Computed values

According to r2SCAN+rVV10, the reaction BuSH → SBu* + H* (by S-H scission; BuSH = butanethiol) on pristine (100) surface of TiC (1.21 nm² cell) has a d_TS(S–H) of the bond cleaved in the reaction of 1.59 angstrom, a TS imaginary frequency (lower bound) of 859 1/cm and a ZPE correction to E_TS (reference: separated reactants) of -0.10 eV.
According to r2SCAN+rVV10, the reaction OctSH → C8H17S* + H* (by S-H scission; OctSH = 1-octanethiol) on bare Cu(111) (1.48 nm² cell) has a d_TS(S–H) of the bond cleaved in the reaction of 1.71 angstrom, a TS imaginary frequency (lower bound) of 1000 1/cm and a ZPE correction to E_TS (reference: separated reactants) of -0.19 eV.